InGaSc₂O₆ (space group Cm) by DFT-LDA -> volume 12 Å³/atom
Cu₂InAlO₄ (space group C2/m) by DFT (PBEsol) (remark: without LO-TO splitting) -> top optical phonon 710 cm-1
ordered Si₀.₅Sn₀.₂₅Ge₀.₂₅ (space group Pm) by DFT (PBE) -> density 4.149 g/cm³, mean distance to the nearest neighbour 2.453 Å, lattice constant a 7.155 Å, lattice constant b 4.105 Å, lattice constant c 7.160 Å, β of the conventional cell 109.6 °
SnSi₅ (space group P3m1), (112̄0) surface, 8.0 Å film, hydrogen-capped by DFT (PBEsol) (remark: doubtful: it includes the strain energy of another functional's geometry) -> surface energy relative to the bulk and H2 molecules 0.110 J/m²
TiMo3C2N2 (space group P-3m1), (11-20) surface, 5.7 Å film by r2SCAN meta-GGA -> work function 3.9 eV
In3AlNP3 (space group Amm2), Ge substituting for Al, 25% Ge by r2SCAN meta-GGA -> calculated gap between filled and empty levels 0.000 eV
BaMn2P2, (101) film, about 7 Å thick by DFT (PBE) -> net moment 0.9 μB/atom
GeBiSbTe4 (space group R3m) by r2SCAN+rVV10 (remark: doubtful: it includes the strain energy of another functional's geometry) -> energy of formation -0.1 eV/atom
YScIn₂N₄ (space group R3m), zirconium replacing yttrium, 1 in 4 by DFT (PBE) -> calculated widest gap near the Fermi level 0.923 eV, calculated gap between filled and empty levels 0.000 eV
RbNaHI (space group P4mm), (110) surface, 12.3 Å film by DFT (PBE) -> surface energy 0.1 J/m2
ordered Cd₀.₂₅Mg₀.₇₅Se (space group P4̄3m) by WC -> volume 27 Å³/atom
ordered Ge₀.₁₂₅Si₀.₈₇₅ (space group Amm2), indium replacing germanium, 1 in 4 by DFT (PBEsol) (remark: doubtful) -> substitution energy 1.2 eV